Crystal & Symmetry & Theory & Result \\
\hline
RbIrH2Cl8 & P-1 & r²SCAN+rVV10 & electron mass (at 7° from b) 17 m_e; electron mass (at 21° from [10−1]) 26 m_e \\
BaCuCr2O8 & P-1 & r2SCAN & electron mass (at 5° from a) 4.4 m_e; electron mass (at 7° from the normal to the ac plane) 37 m_e \\